Simulation summary

crystal	case	theory	remark	segregation energy from an interstitial site in bulk Si (negative if bound) (most stable site) [eV]
interstitial H at the Σ5 (210)[001] symmetric tilt grain boundary in diamond-cubic Si	defect charge 0, 1 atom per 0.99 nm² of GB plane	r²SCAN	not checked against measurements	-0.41